Simulation summary

| Formula | Case | Functional | Remark | Reaction barrier with respect to the adsorbed initial state [eV] | Relative energy of the TS (separated reactants = 0) [eV] | Transition-state energy relative to the adsorbed products [eV] | Overall barrier for reaction and desorption, taken as the largest uphill energy difference from any earlier to any later state [eV] |
|---|---|---|---|---|---|---|---|
| hydroxylated α-cristobalite SiO2(101) (single silanols, 4.9 OH/nm²) | reaction Ge-O-H* + InMe3 → Ge-O-InMe2* + CH4 (next cycle's ligand exchange; following O-H* + GeCl4 → O-GeCl3* + HCl and then O-GeCl3* + H2O → O-GeCl2(OH)* + HCl and then O-GeCl2(OH)* + H2O → O-GeCl(OH)2* + HCl and then O-GeCl(OH)2* + H2O → O-Ge(OH)3* + HCl; the grafted Ge is bonded to one O of the surface), 1.63 nm² cell | rev-vdW-DF2//r²SCAN+rVV10 | r2SCAN+rVV10 missed its lab check on barriers | 0.60 | -0.15 | 1.52 | 0.60 |